Relaxed structures from a DFT study of Mg on Al's site next to a vacancy of O in Al2O3 (C2/m)

They can include metastable forms and reference structures, such as a clean host or a free molecule. Learned potentials proposed many of the starting structures, and made any amorphous part.

A periodic cell (Al75MgO113, charge -1), relaxed in r2SCAN:
189
Lattice="1.3651 11.64 -5.4524 -10.4439 5.82 -5.4524 3.1743 7.275 10.9047" pbc="T T T"
Al -8.413 14.572 -9.289
Al -8.417 17.514 -9.293
O -8.022 11.637 -7.586
O -8.006 14.553 -7.584
O -8.009 17.464 -7.584
Al -5.205 13.089 -7.069
Al -5.196 16.004 -7.066
O -4.272 11.631 -6.779
O -4.272 14.54 -6.799
Al -8.335 10.188 -6.435
Al -8.33 13.093 -6.441
Al -2.422 14.557 -6.445
Al -8.324 16.007 -6.45
O -6.496 10.183 -5.819
O -0.592 11.621 -5.818
O -6.494 13.095 -5.82
O -6.491 16.006 -5.817
O -6.495 18.918 -5.812
O -2.674 16.006 -5.16
O -8.483 8.724 -5.099
O -2.587 10.177 -5.084
O -8.481 11.648 -5.098
O -2.597 13.072 -5.092
O -8.482 14.547 -5.088
Al -6.658 5.821 -4.456
Al -6.669 8.732 -4.457
Al -0.744 10.192 -4.457
Al -6.665 11.643 -4.455
Al -0.746 13.111 -4.452
Al -6.653 14.549 -4.456
Al -6.652 17.462 -4.454
Al -6.656 20.372 -4.452
O -4.822 8.732 -4.138
O 1.104 10.213 -4.129
O -4.821 11.64 -4.126
O 1.106 13.159 -4.128
O -4.819 14.545 -4.123
O -4.819 17.468 -4.12
Al -3.875 16.005 -3.859
Al -3.888 7.276 -3.845
Al -3.884 10.185 -3.841
Al -3.874 13.093 -3.839
O -6.969 4.363 -3.324
O -6.968 7.276 -3.324
O -1.057 8.734 -3.321
O -6.972 10.187 -3.32
O -1.052 11.629 -3.322
O -6.969 13.098 -3.318
O -1.101 14.451 -3.265
O -6.968 16.006 -3.319
O -6.973 18.917 -3.315
O -6.97 21.827 -3.314
O -3.461 4.365 -2.152
O -3.497 7.285 -2.143
O -3.484 10.185 -2.133
O -3.495 13.086 -2.125
O -3.487 16.004 -2.138
O -3.492 18.923 -2.126
Al -0.673 2.899 -1.605
Al -0.672 5.837 -1.606
Al -6.574 7.28 -1.616
Al -0.663 8.736 -1.61
Al -6.579 10.188 -1.612
Al -0.658 11.644 -1.616
Al -6.572 13.096 -1.612
Al -0.66 14.536 -1.602
Al -6.567 16.005 -1.613
Al -0.661 17.477 -1.602
Al -6.566 18.916 -1.611
Al -6.569 21.827 -1.608
O 0.247 4.367 -1.273
O -5.639 5.828 -1.344
O 0.284 7.287 -1.336
O -5.641 8.737 -1.323
O 0.28 10.188 -1.324
O -5.64 11.639 -1.317
O 0.284 13.085 -1.289
O -5.634 14.55 -1.318
O 0.269 16.006 -1.33
O -5.633 17.46 -1.319
O -5.633 20.373 -1.32
Al -3.788 5.812 -0.993
Al -3.794 8.725 -0.995
Al -3.795 11.636 -0.994
Al 2.119 13.097 -0.998
Al -3.789 14.548 -1.003
Al -3.788 17.459 -1.004
Al -3.791 20.373 -0.995
O -1.97 2.822 -0.406
O -1.97 5.909 -0.407
O -1.956 8.75 -0.369
O -7.862 10.188 -0.356
O -1.955 11.642 -0.368
O -7.861 13.098 -0.359
O -1.959 14.548 -0.355
O -1.961 17.459 -0.357
O -3.961 7.299 0.359
O -3.951 10.193 0.366
O 1.964 11.635 0.37
O -3.948 13.093 0.37
O 1.958 14.553 0.378
O -3.95 16.004 0.364
O -3.95 18.916 0.368
O -3.947 21.828 0.364
Mg -2.126 4.366 1.005
Al -2.11 7.261 0.998
Al -2.106 10.18 0.989
Al -8.024 11.641 1.001
Al -2.115 13.092 0.995
Al -2.119 16.001 0.996
Al -2.121 18.909 0.996
O -0.258 7.212 1.324
O -6.181 8.733 1.331
O -0.261 10.158 1.323
O -6.181 11.643 1.329
O -0.272 13.083 1.335
O -6.177 14.552 1.323
O -0.276 15.998 1.325
O -6.178 17.467 1.324
O -0.282 18.907 1.327
O -6.173 20.386 1.321
Al 0.626 3.061 1.611
Al 0.627 5.671 1.611
Al -5.235 7.277 1.613
Al 0.664 8.677 1.61
Al -5.241 10.187 1.612
Al 0.667 11.62 1.61
Al -5.241 13.097 1.615
Al 0.663 14.542 1.617
Al -5.243 16.01 1.611
Al 0.66 17.455 1.618
Al -5.243 18.925 1.613
O -2.417 8.744 2.127
O -2.423 11.637 2.129
O -2.432 14.546 2.135
O -2.436 17.453 2.135
O -2.435 20.364 2.127
O -2.466 5.922 2.187
O 1.064 2.907 3.335
O 1.063 5.825 3.335
O 1.067 8.727 3.32
O -4.841 10.188 3.32
O 1.067 11.637 3.319
O -4.834 13.097 3.32
O 1.064 14.55 3.324
O -4.848 16.013 3.318
O 1.061 17.456 3.324
O 1.045 20.359 3.311
Al -2.026 8.728 3.834
Al -2.028 11.637 3.837
Al -2.03 14.545 3.841
Al -2.034 17.454 3.842
O -1.089 10.185 4.129
O -6.994 11.64 4.128
O -1.089 13.092 4.127
O -6.987 14.543 4.117
O -1.092 16 4.126
O -1.083 7.288 4.162
Al 0.75 4.365 4.455
Al 0.752 7.273 4.454
Al 0.752 10.181 4.452
Al -5.154 11.646 4.457
Al 0.752 13.093 4.456
Al -5.158 14.558 4.463
Al 0.748 16.006 4.462
Al 0.746 18.92 4.461
O -3.324 8.73 5.081
O 2.583 10.186 5.085
O -3.323 11.639 5.082
O 2.584 13.097 5.086
O -3.321 14.547 5.083
O 2.583 16.004 5.089
O 0.591 5.819 5.831
O 0.595 8.736 5.824
O 0.595 11.642 5.815
O -5.311 13.098 5.816
O 0.591 14.549 5.821
Al -3.482 10.183 6.447
Al 2.424 8.732 6.452
Al 2.425 11.642 6.451
Al 2.427 14.555 6.452
O -1.642 10.183 6.765
O -1.642 13.092 6.763
Al -0.709 8.725 7.06
Al -0.703 11.638 7.057
O 2.109 7.276 7.588
O 2.124 10.189 7.584
O 2.125 13.098 7.583
Al 2.508 7.276 9.297
